AlB3N3P (P3m1) / PBE+D3(BJ) (remark: without LO-TO splitting) / ω_max(Γ): 1090 1/cm